Calculated properties

Sr3CaO4 (Pm-3m, #221) by WC (remark: doubtful: it includes the strain energy of another functional's geometry) => mixing enthalpy with respect to Fm-3m SrO and Fm-3m CaO 34.57 meV atom⁻¹
SrCa3O4 (Pm-3m, #221) by OFR2 => mixing enthalpy with respect to Fm-3m SrO and Fm-3m CaO 43.40 meV atom⁻¹
SrCaO2 (P4/mmm) by MACE-MPA-0 (machine-learned potential) => mixing enthalpy with respect to Fm-3m SrO and Fm-3m CaO 50.60 meV atom⁻¹